DFT results

At the r2SCAN meta-GGA level, Hf$_3$Ge$_3$N$_8$ [R$\bar{3}$m, #166] shows a calculated minimum vertical band gap of 2.126 eV.